DFT results

According to r2SCAN, TiOsTl2 (space group F-43m) has a heat of formation of 0.6 eV per atom.